Calculated properties

## β-Si<sub>3</sub>N<sub>4</sub>(0001), 6.0 nm⁻² NH<sub>2</sub> + 6.0 nm⁻² NH, + 2.7 nm⁻² HCl, one impact of a neutral 25 eV Ar atom, incident along the normal, aimed at a point 0.1 Å from the highest Si atom, on a line that passes 1.66 Å from H 4.3 Å above the top and 1.73 Å from N 3.3 Å above the top, slab at 0 K
r2SCAN molecular dynamics results
remark: the total energy wasn't well conserved; one trajectory, not a mean
kinetic energy of the atoms that stay (at the run's end, after 377 fs): 6.46 eV
gain in potential energy (at the run's end, after 377 fs): 5.43 eV
energy carried off by the damping that stands for the surrounding solid (at the run's end, after 377 fs): 12.08 eV

## fluorinated (-111) facet of m-HfO<sub>2</sub> carrying 18.3 F per nm², one impact of a neutral 50 eV Ne atom, incident along the normal, aimed at a point 0.1 Å from the highest Hf atom, on a line that passes 0.54 Å from F 1.8 Å above the top and 0.10 Å from Hf at the top, slab at 0 K
r2SCAN molecular dynamics results
remark: one trajectory, not a mean
kinetic energy of the atoms that stay (at the run's end, after 281 fs): 9.75 eV
gain in potential energy (at the run's end, after 281 fs): 17.02 eV
energy carried off by the damping that stands for the surrounding solid (at the run's end, after 281 fs): 9.80 eV